Computed values

Li and Zr co-doped wurtzite GaN (4.17% and 8.33% of cation sites, respectively), stress-free, one quasi-random Ga42Zr4Li2N48 cell, uniform polarization reversal through the layered hexagonal structure / PBEsol (remark: not checked against measurements) / switching barrier Eb: 342.4 meV per formula unit / total energy change on polarization reversal with the dopant configuration frozen: -0.5 meV per formula unit / Ps = ΔP/2 along the c axis: 128.6 μC cm⁻²